## amorphous In-Ga-Zn-O (In:Ga:Zn = 1:4:1), O atom (bonded to 3 Ga; 2.62 Å from the defect) at an O vacancy holding one H (charge -1; as H on metal; the missing O was bonded to 1 In, 2 Ga and 1 Zn; nearest metals Ga at 1.7 Å, Zn at 2.1 Å, In at 2.3 Å, Ga at 2.6 Å and Ga at 3.4 Å)
HSE06 on r²SCAN geometries results
remark: such values missed their lab check; a learned potential made the glass; metals trap two of the electrons, and in HSE06 such forms are almost never as stable as charge +1; includes a lasting rearrangement of the glass
quadrupole coupling C_Q of ¹⁷O: 4.98 MHz

## amorphous In-Ga-Zn oxide (In:Ga:Zn = 2:3:1), O atom (bonded to 1 In and 2 Ga; 3.40 Å from the defect) at an O vacancy holding one H (charge -1; as H on metal; the missing O was bonded to 1 In, 2 Ga and 1 Zn; nearest metals In at 1.6 Å, Ga at 2.0 Å, Ga at 2.1 Å, Zn at 2.7 Å and Ga at 3.5 Å)
r²SCAN results
remark: such values missed their lab check; a learned potential made the glass; it may ionize in a larger cell; metals trap two of the electrons, and in HSE06 such forms are almost never as stable as charge +1
quadrupole coupling C_Q of ¹⁷O: 4.77 MHz
field-gradient asymmetry η: 0.60

## indium gallium oxide (amorphous, 1 In per 1 Ga), O atom (bonded to 1 In and 2 Ga; 3.96 Å from the defect) at an O vacancy (charge 0; the missing O was bonded to 3 In and 1 Ga; nearest metals In at 1.7 Å, In at 2.0 Å, In at 2.4 Å, Ga at 2.4 Å and Ga at 3.4 Å)
LAK on r²SCAN geometries results
remark: such values missed their lab check; a learned potential made the glass; the sign means little, as η is near 1
quadrupole coupling C_Q of ¹⁷O: -3.71 MHz

## amorphous In-Ga-Zn-O (In:Ga:Zn = 2:1:2), O atom (bonded to 3 In and 1 Zn at 2.06 to 2.19 Å), sample 5, generated by quenching, no defect introduced
LAK on r²SCAN geometries results
remark: such values missed their lab check; a learned potential made the glass
quadrupole coupling C_Q of ¹⁷O: -2.47 MHz